PBEsol predicts that AlCu (space group P6/mmm) (+1.2% [1-100] uniaxial strain) has a wavenumber of the lowest-lying optical phonon at the Brillouin zone centre (negative if imaginary) of 74.55 cm-1. r2SCAN+SOC gives InSnF5 (space group Immm) a volume of 20.5 Å3/atom. HSEsol predicts that Zr3In2Ga (space group P4/mmm) has a volume of 20.2 Å3/atom. r2SCAN+D4 gives zinc-blende GaSb (space group F-43m) (at 3 GPa) a calculated minimum direct band gap of 0.861 eV. In experiments on GaSb (sphalerite, F-43m) at ambient pressure, the band gap is 0.68 eV (298 K). PBEsol predicts that NaIrTe2 (space group P63/mmc) has a m_e* of 0.21 m0. PET-OMat-S (machine-learned potential) predicts that Bi2Ti4O11 (bismuth tetratitanate) (space group C2/m) (biaxially strained by -1% in the (001) plane) has a strain energy E_s of 1.958 meV per atom and an avg. in-plane stress (+ = tension) of -2.512 GPa. PBEsol predicts that TaV3Pt4Al4 (space group P-43m) has a transverse elastic wave velocity in the polycrystal of 2.641 km/s and a Θ_D (elastic) of 342.9 K. r2SCAN gives SrRhSi (space group P4/nmm) a ΔE_f of -0.85 eV/atom.